{"compound": "Sc3Au3ZnSn2", "space_group": "Amm2", "method": "PET-MAD-S 1.6 (machine-learned potential)", "θ_D from the mean sound velocity [K]": 201.3}
{"compound": "IrP2", "space_group": "P21/c", "system": "(010) surface, film thickness 14.5 Å", "method": "HSE06", "calculated band gap [eV]": 0.29, "experimental value": "bulk IrP2 (arsenopyrite, P21/c): optical gap 1.1 eV (single crystal, 295 K, contains 0.24 wt% Sn and 0.006 wt% Cu, optical absorption)"}
{"compound": "BaH2O14P4Si", "space_group": "P-1", "system": "germanium incorporated on the phosphorus sublattice (site 2 of 2), site fraction 1/8", "method": "HSE06", "substitutional energy [eV]": 5.30}
{"compound": "ordered Cd0.6Zn0.4S0.6Te0.4", "space_group": "I-4m2", "system": "(100) surface, film thickness 6.3 Å", "method": "LDA", "EA [eV]": 4.36}